r2SCAN+rVV10 with HSE06 band edges predicts that indium at the cadmium position in orthorhombic MgCd2Se2S (#36) (optimal growth conditions for forming the defect) (remark: further charges may be stable) has a formation energy with Fermi level at valence band top (charge +1) of -1.55 eV and a formation energy with Fermi level at valence band top (charge -1) of 3.63 eV.